| Crystal | Space group | System | Functional | Remark | Formation enthalpy [eV atom⁻¹] | expt. |
|---|---|---|---|---|---|---|
| KLiMnS2 | I-4m2 | - | PET-OMat-S (machine-learned potential) | not the ground state | -1.1 | - |
| ZrCuP | P-62m | - | PW91 | doubtful: it includes the strain energy of another functional's geometry | -0.8 | - |
| Hf2Si4C3Ge3 | P3m1 | - | PET-MAD-S 1.6 (machine-learned potential) | doubtful: it includes the strain energy of another functional's geometry | 0.2 | - |
| BaPbSn2O6 | Pmm2 | - | DFT (r2SCAN) | doubtful: it includes the strain energy of another functional's geometry | -2.0 | - |
| CaAl2Si2-type BaMg2As2 | P-3m1 | - | MACE-MPA-0+D3(BJ) (machine-learned potential) | - | -1.0 | - |
| elpasolite Cs2LiLaBr6 | Fm-3m | - | SCAN | doubtful: it includes the strain energy of another functional's geometry | -2.2 | - |
| Mg3As2O8 | P2_1/c | - | PBE+D3(BJ) | - | -1.9 | Mg3As2O8 (phase not stated): formation enthalpy -3091.3 kJ/mol (298 K) |
| Ba4SnZr5O15 | Cmmm | - | DFT (PBE) | - | -3.1 | - |
| GeBiSb3Te7 | P3m1 | - | PET-OMat-S (machine-learned potential) | doubtful: it includes the strain energy of another functional's geometry | -0.1 | - |
| NaLaZr2O6 | Amm2 | - | DFT (PBE) | doubtful: it includes the strain energy of another functional's geometry | -3.2 | - |
| cubic perovskite YAlO3 | - | - | DFT (PBEsol) | - | -3.3 | YAlO3 (perovskite, Pnma): formation enthalpy -1813.4 kJ/mol, or -3.7589 eV/atom (298 K) |
| Zr3Si5C8 | P-4 | - | DFT (r2SCAN) | - | -0.1 | - |
| CePdBi | F-43m | - | PET-OMat-S (machine-learned potential) | - | -0.8 | - |
| MnCoC2O6 | R-3 | - | DFT (PBE) | - | -1.3 | - |
| ZrPbPBr | - | sheet | DFT (r2SCAN) | doubtful: it includes the strain energy of another functional's geometry | -0.8 | - |
| TaPtS4 | P2/m | - | r2SCAN+D3(BJ) | - | -0.8 | - |